crystal & space group & method & result \\
\hline
BaBi$_3$ & C2/m, No. 12 & r²SCAN+rVV10 & magnetic moment 0.00 Bohr magnetons per atom \\
CuTiO3 & P1 & r²SCAN+U & crystallographic density D$_x$ 5.21 g cm⁻³; decomposition energy (negative if stable) 83 meV atom⁻¹ \\